Simulation summary

With r2SCAN meta-GGA, we obtain for monoclinic Na₂LaBiO₄ (No. 10) a computed least direct gap of 2.66 eV and a computed band gap with spin-orbit coupling of 1.85 eV.
Calculations on orthorhombic Mn₂CoSn (No. 44) with r2SCAN meta-GGA yield a mean Bader charge (Mn) of 0.33 e, a mean Bader charge (Co) of -0.30 e and a mean Bader charge (Sn) of -0.37 e.
With HSE06 hybrid DFT, we obtain for cubic Fr₂KScF₆ (No. 225) a computed least direct gap of 8.69 eV, a computed band gap with spin-orbit coupling of 8.29 eV and a computed least direct gap with spin-orbit coupling of 8.29 eV.
With r2SCAN meta-GGA, we obtain for Mg5AuIn2 (Pbam) a width of hyperbolic range of 0.00 eV and a mean interband ε2 from 800 to 2500 nm of 68.